DFT results

HSEsol run on SnGeO2, two-dimensional structure, εxx = +2.4%, other strain components zero, x ∥ shortest lattice vector finished: ionization energy = 6.12 eV
PBE0@PBE run on Sn2SSe, sheet, on the lattice of Ge2SSe (remark: doubtful) finished: ionization energy = 4.86 eV
AM05 run on InTe, sheet finished: ionization energy = 5.30 eV
hybrid DFT (HSE06) run on GeSb2Se2Te2, two-dimensional structure (remark: doubtful) finished: ionization energy = 6.02 eV